DFT results

compound & symmetry & system & theory & result \\
\hline
RhCoPt$_2$ & C2/m, #12 & (010)-oriented surface, 6.7 Å thick film & PBEsol & magnetic moment 0.80 μ_B/atom \\
ilmenite-type magnesium metastannate & R-3, #148 & (11-20)-oriented surface, 10.7 Å thick film & r2SCAN+D3(BJ)-ATM & E$_{vac}$ − E$_{VBM}$ 7.05 eV \\